Relaxed structures from a DFT study of an O vacancy near the interface of orthorhombic HfO2(100) on amorphous Al2O3

They can include metastable forms and reference structures, such as a clean host or a free molecule. Learned potentials proposed many of the starting structures, and made any amorphous part.

A periodic cell (Al108Hf100O361), relaxed in HSE06:
569
Lattice="11.312 11.2991 0 -11.2096 11.2991 0 0 0 24.4026" pbc="T T T"
O 7.147 15.216 0.023
O -4.115 15.276 0.038
O -7.643 8.146 0.115
O 3.612 8.164 0.098
O -3.771 8.661 0.11
O 7.415 8.83 0.137
O -6.766 10.739 0.089
O 4.466 10.747 0.096
O 6.307 12.816 0.098
O -5.025 12.909 0.091
O 1.39 3.405 0.165
O -2.676 6.087 0.159
O 1.415 14.707 0.156
O -6.519 15.807 0.232
O 4.744 15.756 0.243
O -2.62 17.446 0.151
O -1.221 10.057 0.371
O -1.149 21.34 0.361
O -0.174 6.466 0.528
O -9.43 10.959 0.524
O 1.796 10.965 0.534
O -2.256 13.503 0.502
O 9.058 13.491 0.511
O -0.111 17.758 0.524
Hf -4.862 11.08 0.935
Hf 6.39 10.974 0.964
Hf -2.427 4.232 1.129
Hf 4.132 6.389 1.053
Hf -9.3 12.96 1.119
Hf 1.947 12.967 1.119
Hf -2.379 15.568 1.133
Hf 4.195 17.657 1.052
Hf -0.209 8.336 1.207
Hf -0.139 19.625 1.211
Hf 1.069 5.072 1.415
Hf 1.124 16.368 1.413
Hf -3.73 7.192 1.5
Hf -8.005 9.696 1.459
Hf 3.223 9.701 1.452
Hf -1.373 11.93 1.544
Hf 9.905 11.921 1.54
Hf -5.686 14.345 1.458
Hf 5.588 14.286 1.451
Hf -3.695 18.534 1.481
O -7.438 13.119 1.816
O 3.816 13.096 1.809
O -3.118 10.912 1.965
O 8.155 10.92 1.962
O -0.659 4.046 2.082
O 1.532 8.556 2.067
O -0.612 15.348 2.08
O 1.6 19.863 2.071
O -5.353 6.168 2.229
O 5.911 6.188 2.224
O -1.833 7.903 2.406
O -1.784 19.225 2.39
O 0.441 1.154 2.48
O 2.805 5.638 2.512
O -6.165 10.189 2.455
O 5.076 10.168 2.452
O 0.479 12.455 2.483
O -3.909 14.724 2.546
O 7.35 14.693 2.542
O 2.857 16.932 2.516
O -7.397 7.971 2.72
O 3.85 7.972 2.714
O -5.16 12.523 2.682
O 6.092 12.493 2.698
O 1.633 3.394 2.766
O -2.921 5.642 2.779
O -0.714 10.239 2.836
O 1.685 14.688 2.759
O -2.873 16.979 2.764
O -0.647 21.535 2.835
O 0.404 6.359 3.126
O -4.165 8.515 3.111
O 7.093 8.535 3.106
O -8.594 10.89 3.13
O 2.655 10.883 3.134
O 0.454 17.676 3.114
O -1.833 13.064 3.219
O 9.437 13.053 3.222
O -6.324 15.247 3.219
O 4.938 15.218 3.206
Hf -2.479 9.624 3.685
Hf 8.797 9.628 3.685
Hf -6.865 11.936 3.706
Hf 4.384 11.931 3.712
Hf -0.146 2.885 3.76
Hf -4.684 5.1 3.838
Hf 2.115 7.399 3.772
Hf -0.096 14.186 3.76
Hf -4.623 16.419 3.836
Hf 2.176 18.701 3.771
Hf 3.069 4.073 4.104
Hf -1.408 6.335 4.067
Hf -5.937 8.614 4.08
Hf 5.317 8.608 4.082
Hf -10.438 10.855 4.093
Hf 0.81 10.854 4.095
Hf -3.673 13.137 4.068
Hf 7.591 13.122 4.065
Hf 3.126 15.369 4.099
Hf -1.354 17.641 4.062
O 0.954 8.819 4.65
O -3.557 11.068 4.626
O 7.706 11.06 4.627
O -8.03 13.311 4.625
O 3.226 13.31 4.623
O -1.288 4.309 4.669
O -5.819 6.574 4.698
O 5.436 6.578 4.698
O -1.241 15.616 4.66
O 1.014 20.119 4.651
O 0.164 1.29 5.114
O 2.414 5.816 5.116
O -2.071 8.081 5.07
O -6.574 10.363 5.102
O 4.684 10.356 5.099
O 0.209 12.592 5.114
O 2.469 17.114 5.113
O -2.016 19.382 5.064
O -4.294 14.838 5.167
O 6.97 14.825 5.169
O -5.423 12.597 5.345
O 1.312 3.54 5.383
O -3.195 5.806 5.358
O -7.706 8.091 5.358
O 3.549 8.09 5.358
O -0.926 10.335 5.407
O 10.338 10.334 5.403
O 5.836 12.589 5.351
O 1.362 14.84 5.376
O -3.142 17.114 5.352
O -0.187 6.55 5.817
O -4.666 8.826 5.807
O 6.591 8.822 5.805
O -9.174 11.053 5.835
O 2.083 11.053 5.834
O -2.41 13.327 5.825
O 8.852 13.321 5.827
O -6.892 15.582 5.844
O 4.378 15.58 5.835
O -0.132 17.85 5.81
Hf -2.55 4.067 6.391
Hf 4.21 6.338 6.389
Hf -0.297 8.598 6.377
Hf -4.773 10.86 6.368
Hf 6.488 10.856 6.369
Hf -9.263 13.085 6.383
Hf 1.995 13.085 6.382
Hf -2.499 15.372 6.389
Hf 4.266 17.637 6.385
Hf -0.241 19.898 6.375
Hf 0.959 5.121 6.715
Hf -3.525 7.388 6.701
Hf -8.007 9.656 6.728
Hf 3.248 9.655 6.729
Hf -1.27 11.912 6.71
Hf 9.994 11.91 6.71
Hf -5.737 14.16 6.731
Hf 5.527 14.155 6.731
Hf 1.014 16.422 6.71
Hf -3.475 18.69 6.702
O 6.054 6.232 7.249
O -0.727 3.961 7.298
O -5.206 6.23 7.252
O 1.527 8.543 7.29
O -2.976 10.773 7.301
O 8.286 10.771 7.3
O -7.442 13 7.294
O 3.817 12.998 7.291
O -0.674 15.262 7.291
O 1.582 19.843 7.288
O 0.468 1.114 7.717
O 2.731 5.646 7.696
O -1.759 7.924 7.744
O 0.518 12.413 7.715
O -3.965 14.702 7.744
O 7.297 14.699 7.75
O 2.786 16.943 7.694
O -1.707 19.224 7.739
O -6.214 10.167 7.776
O 5.044 10.165 7.774
O 1.612 3.372 8.027
O -2.839 5.643 7.964
O -7.366 7.916 7.972
O 3.892 7.916 7.973
O -0.643 10.157 7.998
O -5.082 12.44 8.006
O 6.179 12.437 8.008
O 1.664 14.672 8.021
O -2.787 16.944 7.958
O -0.589 21.456 7.997
O 0.446 17.557 8.444
O 0.393 6.256 8.45
O -4.099 8.473 8.451
O 7.162 8.474 8.451
O -8.561 10.753 8.494
O 2.698 10.751 8.494
O -1.831 13.049 8.475
O 9.43 13.045 8.478
O -6.312 15.258 8.482
O 4.949 15.256 8.478
Hf -0.189 2.844 9.021
Hf -4.654 5.127 8.99
Hf 2.122 7.351 8.982
Hf -2.432 9.668 9.048
Hf 8.831 9.67 9.047
Hf -6.83 11.869 9.022
Hf 4.429 11.867 9.021
Hf -0.137 14.144 9.018
Hf -4.602 16.428 8.987
Hf 2.175 18.651 8.98
Hf -1.412 6.356 9.338
Hf -10.427 10.764 9.283
Hf 0.832 10.762 9.284
Hf 3.147 15.288 9.347
Hf -1.359 17.657 9.333
Hf 3.095 3.988 9.351
Hf -5.887 8.535 9.385
Hf 5.373 8.535 9.385
Hf -3.632 13.13 9.403
Hf 7.629 13.13 9.406
O -5.907 6.495 9.816
O 5.353 6.495 9.816
O 0.939 8.757 9.908
O -8.019 13.248 9.923
O 3.239 13.248 9.916
O 0.992 20.057 9.905
O -1.231 4.33 9.986
O -3.569 11.106 9.958
O 7.692 11.106 9.959
O -1.178 15.632 9.979
O 2.443 5.716 10.221
O 2.493 17.015 10.22
O 0.196 1.19 10.28
O 0.248 12.49 10.277
O -4.221 14.871 10.329
O 7.031 14.869 10.342
O -1.997 8.085 10.394
O -1.945 19.385 10.389
O -3.23 5.85 10.519
O -6.532 10.299 10.482
O 4.728 10.299 10.484
O -3.178 17.152 10.513
O -7.746 8.029 10.631
O 3.514 8.03 10.632
O -0.986 10.382 10.597
O 10.275 10.383 10.596
O 1.305 3.462 10.694
O -5.491 12.629 10.683
O 5.77 12.627 10.683
O 1.356 14.761 10.688
O -4.527 8.847 11.001
O 6.732 8.848 11.002
O -2.363 13.315 11.15
O -0.195 6.58 11.176
O -9.164 10.88 11.175
O 2.097 10.88 11.176
O 8.895 13.314 11.155
O -6.875 15.521 11.214
O 4.387 15.522 11.208
O -0.14 17.881 11.168
Hf -9.341 12.855 11.493
Hf 1.923 12.855 11.49
Hf -2.669 4.136 11.63
Hf 4.083 6.257 11.601
Hf -0.247 8.706 11.623
Hf -2.618 15.434 11.622
Hf 4.136 17.556 11.599
Hf -0.195 20.006 11.62
Hf -4.77 10.81 11.675
Hf 6.491 10.811 11.677
Hf 0.794 5.023 11.884
Hf -3.42 7.378 11.941
Hf 0.849 16.326 11.875
Hf -3.371 18.678 11.936
Hf -7.883 9.507 12.089
Hf 3.379 9.507 12.09
Hf -1.239 11.904 12.143
Hf 10.021 11.902 12.147
Hf -5.899 14.021 12.193
Hf 5.375 14.028 12.186
O -5.378 6.78 12.331
O 5.88 6.784 12.331
O -0.861 4.083 12.642
O -0.806 15.387 12.631
O 2.357 5.897 12.708
O -2.867 10.631 12.67
O 8.393 10.625 12.669
O -7.816 13.252 12.735
O 3.454 13.26 12.721
O 2.411 17.193 12.707
O 1.492 8.497 12.762
O 1.543 19.794 12.759
O 0.398 1.62 12.902
O 0.45 12.921 12.899
O -4.127 14.675 12.935
O 7.143 14.677 12.948
O -2.958 5.678 13.076
O -1.619 8.053 13.097
O -0.201 10.303 13.08
O -2.911 16.974 13.067
O -1.57 19.347 13.087
O -0.15 21.6 13.079
O -6.071 9.777 13.156
O 5.193 9.775 13.161
O -5.117 12.218 13.176
O 6.147 12.221 13.178
O -7.457 7.681 13.393
O 3.802 7.684 13.395
O -3.901 8.217 13.81
O 7.362 8.203 13.817
O -1.864 1.93 13.895
Al -0.332 2.946 13.929
O 1.36 3.857 13.872
Al -5.653 7.752 13.871
Al 5.604 7.753 13.875
O -8.409 10.402 13.873
O 2.854 10.404 13.873
O -1.815 13.237 13.886
Al -0.282 14.25 13.919
O 1.416 15.15 13.874
Al 2.102 7.131 14.019
Al -2.618 9.472 14.047
Al 8.64 9.466 14.047
Al 2.154 18.432 14.014
O -6.811 15.055 14.12
O 4.459 15.068 14.105
Al 2.87 2.87 14.164
Al 1.186 9.877 14.163
Al 2.935 14.175 14.15
Al 1.235 21.176 14.167
Al -3.32 14.005 14.33
Al 7.949 14.005 14.343
O 0.312 6.336 14.433
O 0.367 17.635 14.423
Al -3.594 5.703 14.722
Al -1.119 7.326 14.706
Al -3.555 17.012 14.708
Al -1.07 18.618 14.695
O -5.344 6.047 14.781
O 5.904 6.046 14.778
Al -4.843 11.626 14.802
Al 6.42 11.63 14.805
Al -7.07 9.913 14.98
Al 4.196 9.915 14.98
Al 4.455 5.131 15.18
O -3.511 10.513 15.233
O 7.746 10.508 15.228
Al 4.514 16.435 15.175
O 2.748 5.789 15.328
O 1.574 8.392 15.262
O 2.803 17.086 15.328
O 1.627 19.688 15.26
O -3.18 4.11 15.409
Al 0.967 4.933 15.379
O -1.263 9.021 15.367
O -3.147 15.416 15.386
Al 1.021 16.235 15.37
O -1.212 20.307 15.357
O -6.021 8.486 15.462
O 5.237 8.486 15.47
O -4.25 13.105 15.467
O 7.014 13.107 15.477
O -8.921 13.41 15.538
O 2.392 13.398 15.527
O -0.486 3.828 15.575
O -10.502 10.938 15.605
O 0.768 10.943 15.601
O -0.44 15.142 15.558
O -2.37 6.578 15.708
O -2.316 17.862 15.702
O -6.222 11.287 15.774
O 5.045 11.283 15.781
O -8.044 9.911 16.5
O 3.218 9.916 16.5
Al -9.596 12.206 16.501
Al 1.714 12.193 16.48
Al -0.291 9.931 16.555
Al -1.872 15.271 16.625
Al -0.251 21.221 16.553
Al -1.91 3.938 16.66
O 4.419 4.857 16.932
Al 2.201 8.612 16.918
Al -3.089 10.265 16.928
Al 8.158 10.256 16.924
O 4.477 16.158 16.927
Al 2.248 19.91 16.918
Al -5.171 8.112 16.969
Al 6.074 8.108 16.984
O 1.158 5.223 17.199
Al -3.916 13.282 17.158
Al 7.342 13.275 17.172
O -2.168 13.616 17.249
O 1.206 16.516 17.191
O -2.226 2.294 17.303
O -3.438 8.594 17.295
O 7.813 8.583 17.291
O -4.636 6.43 17.407
O 9.755 10.834 17.41
O -1.489 10.859 17.419
Al 2.96 16.942 17.443
O -4.594 17.725 17.407
Al 2.91 5.649 17.456
Al -6.944 10.972 17.462
Al 4.331 10.955 17.474
Al -2.732 6.854 17.629
Al -2.69 18.15 17.624
O 3.094 7.368 17.738
O -3.945 11.595 17.732
O 7.287 11.58 17.725
O 0.519 12.686 17.715
O 3.133 18.66 17.74
O 0.428 1.355 17.757
O 0.719 9.152 17.782
O -8.439 11.958 17.83
O 2.84 11.951 17.836
O 0.761 20.439 17.781
O -5.937 9.39 17.892
O 5.326 9.388 17.917
O -4.796 14.501 17.892
O 6.465 14.5 17.911
Al -5.302 16.135 17.892
Al 5.962 16.138 17.892
O -2.285 5.06 17.97
O -2.256 16.357 17.959
O -0.977 7.152 18.227
Al -1.141 12.495 18.179
O -0.933 18.435 18.231
Al 10.077 12.439 18.275
Al 0.211 5.855 18.565
Al 0.258 17.137 18.563
O -6.184 11.583 18.99
O 5.077 11.561 19.02
Al 1.674 12.396 19.137
Al -9.582 12.404 19.151
O 3.098 5.351 19.277
Al 0.04 8.331 19.278
O 3.139 16.638 19.268
Al 0.087 19.616 19.273
Al -4.349 11.407 19.445
Al 6.923 11.408 19.448
O 1.215 7.003 19.452
O 1.254 18.283 19.462
Al -6.287 9.211 19.578
Al 4.999 9.24 19.623
O 1.67 2.862 19.718
O -3.313 6.791 19.707
Al 3.054 7.249 19.728
O -1.072 13.401 19.745
O 1.703 14.15 19.712
O -0.412 16.026 19.75
O -5.389 16.232 19.655
O 5.868 16.236 19.653
O -3.266 18.076 19.707
Al 3.094 18.529 19.724
O -1.096 2.157 19.782
O -0.444 4.763 19.776
O -6.296 7.471 19.844
O 4.973 7.487 19.84
O -8.062 9.184 19.808
O 3.211 9.199 19.829
Al -2.254 5.145 19.944
O 0.508 11.149 19.935
O 8.857 11.517 19.897
Al -2.215 16.423 19.929
O -10.733 11.154 19.958
O -2.498 11.471 20.019
O -1.478 8.88 20.121
O -1.429 20.174 20.12
Al 3.043 3.893 20.222
Al 3.081 15.179 20.21
O -3.184 3.718 20.313
Al -4.986 6.449 20.325
Al 6.265 6.451 20.324
O -4.871 9.979 20.339
O 6.855 12.927 20.343
O -6.785 14.134 20.31
O 4.473 14.131 20.274
O -3.133 14.989 20.297
Al 0.096 3.233 20.406
O 6.433 10 20.382
Al -6.784 12.383 20.427
Al 4.438 12.387 20.42
O -4.454 12.925 20.353
Al 0.115 14.494 20.385
Al 6.29 14.67 20.427
O -8.468 11.867 20.495
O 2.762 11.873 20.494
Al -4.974 14.675 20.45
Al -1.062 10.563 20.642
Al 10.222 10.553 20.637
Al -2.663 13.265 20.621
Al 8.627 13.303 20.619
Al -9.212 10.22 20.723
Al 2.034 10.224 20.725
O 0.812 8.925 20.955
O 0.865 20.221 20.951
Al -2.398 7.683 21.126
Al -2.335 18.952 21.111
O -1.982 5.989 21.561
O -1.923 17.267 21.552
O 3.02 7.175 21.784
O 3.068 18.462 21.787
O 2.513 4.301 21.918
O -6.229 11.606 21.949
O 2.562 15.58 21.911
O -3.552 8.698 22.027
O 4.994 11.666 21.95
O 0.224 2.772 22.11
O -4.872 6.237 22.061
O 7.741 8.626 22.058
Al -4.96 10.262 22.09
O 0.247 14.065 22.096
O -4.877 17.555 22.063
Al 6.333 10.379 22.154
O -5.021 14.829 22.265
O 6.218 14.801 22.251
O 0.466 6.343 22.434
Al 0.271 8.098 22.392
O -8.494 10.077 22.401
O 2.741 10.096 22.407
O 10.259 10.544 22.387
O -1.005 10.55 22.392
O -2.519 13.369 22.392
O 8.752 13.351 22.396
O 0.528 17.622 22.43
Al 0.357 19.378 22.39
O -5.988 8.866 22.541
O 5.26 8.92 22.492
Al 2.128 5.905 22.632
Al 2.188 17.181 22.63
Al -7.686 8.531 22.793
Al 3.571 8.557 22.773
Al 1.795 2.992 22.901
O -1.436 7.977 22.893
Al 1.818 14.285 22.893
O -1.346 19.263 22.895
Al -4.699 7.755 23.098
Al 6.515 7.801 23.071
Al -7.577 11.451 23.097
Al 3.665 11.462 23.102
Al -1.242 5.997 23.284
Al 8.85 9.532 23.347
Al 7.273 13.769 23.329
Al -1.184 17.303 23.277
Al -1.105 2.475 23.409
Al -2.453 9.56 23.39
O -3.867 10.842 23.388
O -8.474 12.916 23.396
O 2.753 12.916 23.405
Al -3.966 13.81 23.362
Al -1.075 13.783 23.408
Al -5.185 16.29 23.384
Al 6.079 16.257 23.387
O -1.252 4.226 23.767
O 0.813 8.919 23.818
Al 0.254 10.661 23.79
O -1.221 15.535 23.77
O 0.892 20.208 23.814
Al 0.333 21.949 23.79
O -0.127 1.1 24.202
O -0.107 12.415 24.211
O -5.367 6.652 24.312
O 5.917 6.719 24.329
O 2.425 5.833 24.358
O 2.487 17.112 24.354
